DFT results

* AlCe2O6V (P21/c): r2SCAN+U net magnetization 0.41 T
* Rb2CdUTe4 (P2/m): r2SCAN+rVV10 normalized first moment of the occupied U 5f projected density of states about EF -1.15 eV, tellurium 5s occupation number per atom 1.8, normalized first moment of the occupied Te 5s projected density of states about EF -10.82 eV, tellurium 5p occupation number per atom 4.8, normalized first moment of the occupied Te 5p projected density of states about EF -2.31 eV
* BaS2Sr (R3m): r2SCAN with spin–orbit coupling valence-band spin-splitting energy 0.00 meV, spin splitting ΔCB 0.00 meV
* Ag6BaCa5 (Cmmm): r2SCAN meta-GGA density of states at the Fermi energy 0.74 per eV per atom
* Cl8In2Sn3 (C2/m): r2SCAN+rVV10 chlorine 3p occupation number per atom 5.4, DOS-weighted average of E − E_VBM over occupied Cl 3p states -3.08 eV
* AgHg2InS4 (I-42m): r2SCAN+rVV10 bandgap pressure coefficient αP 20.1 meV/GPa, calculated V(dE_g/dV) -1.26 eV, calculated change in the smallest direct energy gap per unit volumetric strain -1.26 eV, modulus of hydrostatic compression 62.4 GPa
* LiS4ScZr (Imma): r2SCAN meta-GGA average partial charge on lithium by Bader partitioning 0.89 e, average partial charge on scandium by Bader partitioning 1.89 e, average partial charge on zirconium by Bader partitioning 2.24 e, average partial charge on sulfur by Bader partitioning -1.25 e
* Hf3Pt3Sb4 (I-43d): r2SCAN with spin–orbit coupling valence-band spin-splitting energy 120 meV, spin splitting ΔCB 0.00 meV
* Pr2Pt2In (P4/mbm): r2SCAN meta-GGA (remark: metallic, and in good metals electrons carry most of the heat) bulk-to-shear modulus ratio 2.94, longitudinal elastic wave velocity (vl) 3.57 km/s, transverse sound velocity 1.73 km/s, average sound speed v_avg 1.94 km/s, Debye temperature (ΘD) 200 K, minimum phonon thermal conductivity 0.47 W m-1 K-1
* Ag2Br6CdNa2 (C2/m): r2SCAN+rVV10 DOS effective mass md* of the conduction band 0.32 m_e, effective conduction band density of states (300 K) 4.5e+18 cm^-3, energy distance from the lowest conduction band to the next 2.06 eV, valence-band hole effective mass 1.9 m_e, hole density-of-states effective mass 3.3 m_e, effective density of states in the valence band at 300 K 1.5e+20 cm^-3
* NaCaLaCl6 (P-31c): r2SCAN+rVV10 shifted to the HSE06 gap direct absorption onset at α = 1 μm⁻¹ 6.42 eV, calculated blueshift of the absorption onset from the bandgap 0.26 eV, direct absorption onset at α = 10 μm⁻¹ 6.93 eV, direct absorption coefficient at 589 nm 0.00 per μm, ideal solar cell efficiency for a 0.5 μm thick absorber with direct absorption only 0.0 %
* EuI8K6 (Fm-3m): r2SCAN+rVV10 average Bader volume of K 22.9 Å³, average Bader volume of Eu 22.5 Å³, average Bader volume of I 60.3 Å³
* Cs3VCl6 (P21/c): r2SCAN+U+rVV10 effective density of states in the valence band at 300 K 1.1e+21 cm^-3, spacing between the uppermost valence band and the next one of like spin 0.00 eV, separation of the valence-band edges of the two spin channels 0.93 eV
* Ni2Zr3 (P4/mbm): r2SCAN meta-GGA (remark: elastically unstable) single-crystal elastic constant C11 134 GPa, single-crystal elastic constant C12 169 GPa, single-crystal elastic constant C13 104 GPa, single-crystal elastic constant C33 176 GPa, single-crystal elastic constant C44 42.8 GPa, single-crystal elastic constant C66 49.0 GPa
* Cu6MnPt2 (C2/m): r2SCAN meta-GGA total magnetic moment per atom 0.00 μB per atom
* Pt3Si (P4/mbm): r2SCAN meta-GGA ε2^inter(3 eV) 17, ε2^inter(5 eV) 8.4